With HSE06 at r2SCAN's lattice, we obtain for a selenium–nitrogen defect pair (SeSi–NSi) in diamond cubic silicon in Fd-3m (charge 0, C3v symmetry, local vibrational mode: the only one, 2-fold degenerate) an ω_harm (64-site cell, 1 k-point) of 669 cm⁻¹.

Calculations on the band of the O-H stretch of hydrogen-bonded OH bonded to Si (the higher in wavenumber of 2 such; one mode per cell) at the reacting site after the step O-H* + HfCp(NMe2)3 → O-Hf(C5H5)(NMe2)2* + HNMe2 on α-cristobalite SiO2(101) with a single-silanol density of 4.9 nm⁻² (cell area 1.6 nm²) with PBEsol (remark: such values missed their lab check in r2SCAN+rVV10; the product may have lower forms) yield a band position (harmonic approximation) of 3121 cm⁻¹.